Computed values

| Crystal | System | Functional | Remark | Result |
|---|---|---|---|---|
| phosphosilicate glass (PSG) with P:Si = 1:8 (Si₃₂P₄O₇₄ model) | reaction Si-O + NH3 → Si-NH2 + H-O of one molecule with one Si-O bond, at one 1.65 Å bond selected for a low transition-state energy, attacked Si coordinated by 4 O, leaving O by 1 P and 1 Si, Si–O–P angle 153° | r2SCAN+rVV10 | the glass is a bond-switching model | ZPVE contribution to the reactant-complex energy (w.r.t. the infinitely separated molecule and glass) 0.16 eV; ZPE-corrected minus uncorrected reaction energy (both measured from the free gas and the empty glass) 0.09 eV |
| hydrogenated amorphous silicon carbide (SiC:H) with 42% H (modelled as Si40C44H60) | reaction Si-C + HF → Si-F + H-C of one molecule with one Si-C bond, at one 1.91 Å bond picked for a low product, with the attacked Si bonded to 1 H and 3 C, and the leaving C to 1 H and 3 Si at angles of 101°, 103° and 131° to the bond | r2SCAN+rVV10 | the glass is a bond-switching model | ZPVE contribution to the reactant-complex energy (w.r.t. the infinitely separated molecule and glass) 0.06 eV; zero-point energy correction to the transition-state energy relative to the free gas and the empty glass -0.07 eV; ZPE-corrected minus uncorrected reaction energy (both measured from the free gas and the empty glass) 0.13 eV |
| amorphous silicon oxycarbide with 9% C and no H (modelled as Si42C10O64) | reaction Si-C + NH3 → Si-NH2 + H-C of one molecule with one Si-C bond, at one 1.89 Å bond picked as typical, with the attacked Si bonded to 3 O and 1 C, and the leaving C to 4 Si at angles of 107°, 114° and 117° to the bond | r2SCAN+rVV10 | the glass is a bond-switching model; other bonds change too | ZPVE contribution to the reactant-complex energy (w.r.t. the infinitely separated molecule and glass) 0.19 eV |
| hydrogenated amorphous silicon carbonitride (SiCN:H) with 39% H (modelled as Si36N22C28H54) | reaction Si-C + CH3OH → Si-OCH3 + H-C of one molecule with one Si-C bond, at one 1.87 Å bond picked as typical, with the attacked Si bonded to 1 N and 3 C, and the leaving C to 2 H and 2 Si at angles of 105°, 113° and 117° to the bond | r2SCAN+rVV10 | the glass is a bond-switching model | ZPVE contribution to the reactant-complex energy (w.r.t. the infinitely separated molecule and glass) 0.03 eV; zero-point energy correction to the transition-state energy relative to the free gas and the empty glass -0.07 eV; ZPE-corrected minus uncorrected reaction energy (both measured from the free gas and the empty glass) 0.12 eV |
| amorphous carbon-doped silicon oxide (SiCOH) with a methyl/Si molar ratio of two thirds (represented by Si₂₇C₁₈O₄₅H₅₄) | reaction Si-O + NH3 → Si-NH2 + H-O of one molecule with one Si-O bond, single 1.63 Å bond picked for low TS energy, attacked Si 4-fold coordinated by O, leaving O 2-fold coordinated by Si, bond angle at that O 126° | r2SCAN+rVV10 | the glass is a bond-switching model | ZPVE contribution to the reactant-complex energy (w.r.t. the infinitely separated molecule and glass) 0.05 eV; zero-point energy correction to the transition-state energy relative to the free gas and the empty glass 0.05 eV; ZPE-corrected minus uncorrected reaction energy (both measured from the free gas and the empty glass) 0.07 eV |